Task: estimate the r2SCAN+D3(BJ) result for a substitutional Te impurity at the S site in AuAgS (#11) (sublattice concentration 1/12).
Answer: substitution energy 0.50 eV

Q: What does r²SCAN give for neutral antisite Mo on the W sublattice (site 1 of 2) in MoW$_4$NbC$_6$ (#187) (supercell of 48 atoms)?
A: The mean outward displacement of first-shell atoms from the defect site is 0.005 angstrom and the max. displacement of host atoms is 0.007 angstrom.

Task: estimate the r²SCAN result for a neutral O vacancy (site 4 of 4) in Mg5Zn3O8 (P2/m) (32-atom cell).
Answer: mean outward displacement of first-shell atoms from the defect site -0.030 angstrom and max. displacement of host atoms 0.251 angstrom

Q: What does HSEsol give for NiLaSb (#194)?
A: The theoretical bandgap energy is 0.00 eV.

Task: estimate the MACE-MPA-0 (machine-learned potential) result for Ir$_2$TbB$_2$(010) surface (#70) (9.2 Å thick film).
Answer: surface energy per unit area 1.83 J/m²

Q: What does LDA give for a neutral In vacancy in InGaF6 (P-31c) (48-atom cell)?
A: The net magnetic moment of the simulation cell (spin only) is 3 Bohr magnetons and the maximum local spin moment is 0.479 Bohr magnetons.

Task: estimate the HISS result for a substitutional Ni impurity at the Al site in AlCuCaBa (#160) (sublattice concentration 1/7).
Answer: density of states N(E) averaged over approximately E$_F$ ± 0.4 eV 0.699 states/eV per atom

Q: What does PET-OMat-S (machine-learned potential) give for a substitutional As impurity at the Te site (site 4 of 4) in SnHfS$_2$Te$_2$ (#156) (sublattice concentration 1/12) (remark: doubtful: it includes the strain energy of another functional's geometry)?
A: The substitution energy is 0.74 eV.